Simulation summary

r2SCAN predicts that a (100) slab of rutile-type ruthenium dioxide (O termination above Ru) has a change in distance of the outermost O atoms from the slab midplane on relaxation of 0.05 angstrom.
r2SCAN+U predicts that the (100) surface of Sc2V2O7 in P-1 (ending in O over O and Sc) has a change in distance of the outermost O atoms from the slab midplane on relaxation of -0.01 angstrom.
r2SCAN predicts that a (131) slab of orthorhombic BaMnO₂Se in Cmcm (MnO termination above O) has a change in distance of the outermost O atoms from the slab midplane on relaxation of -0.34 angstrom and a change in distance of the outermost Mn atoms from the slab midplane on relaxation of -0.68 angstrom.
r2SCAN predicts that a (010) slab of monoclinic GeSiTi in C2/c (Ge termination above Ti) has a change in distance of the outermost Ge atoms from the slab midplane on relaxation of -0.09 angstrom.
r2SCAN+rVV10 gives a (001) slab of tetragonal AgAlTe₄Zn₂ in I4̄2m (a half layer of Zn termination above 2 Te) a change in distance of the outermost Zn atoms from the slab midplane on relaxation of -1.49 angstrom.
r2SCAN gives a (100) slab of monoclinic F₂OTe in P2₁ (a half layer of F termination above Te) a change in distance of the outermost F atoms from the slab midplane on relaxation of -0.20 angstrom.
r2SCAN predicts that a (011) slab of triclinic GeH₂K₃NO₃ in P1̄ (H termination above K) has a change in distance of the outermost H atoms from the slab midplane on relaxation of -0.03 angstrom.
r2SCAN predicts that a (001) slab of orthorhombic Gd₃O₇Ru in Cmcm (a half layer of O termination above a half layer of GdRu, a half layer of O and Gd₂O₃) has a change in distance of the outermost O atoms from the slab midplane on relaxation of -0.12 angstrom.
r2SCAN predicts that a (101̄4) slab of hexagonal BaGaGe in P6₃/mmc (GaGe termination above GaGe and 4 Ba) has a change in distance of the outermost Ge atoms from the slab midplane on relaxation of -0.27 angstrom and a change in distance of the outermost Ga atoms from the slab midplane on relaxation of -0.30 angstrom.
r2SCAN+U gives a (110) slab of cubic cesium cobaltinitrite (Cs₃Co(NO₂)₆) in Fm3̄ (O (out of N₂O) termination above 2 O, 2 N (out of N₂O) and O) a change in distance of the outermost O atoms from the slab midplane on relaxation of -0.14 angstrom.
r2SCAN+rVV10 gives a (010) slab of monoclinic AgAlSeTe in Cc (AgTe termination above AlSe) a change in distance of the outermost Ag atoms from the slab midplane on relaxation of -0.70 angstrom and a change in distance of the outermost Te atoms from the slab midplane on relaxation of 0.53 angstrom.
r2SCAN gives a (001) slab of orthorhombic AuMg₂ in Pnma (Mg termination above Au) a change in distance of the outermost Mg atoms from the slab midplane on relaxation of -0.12 angstrom.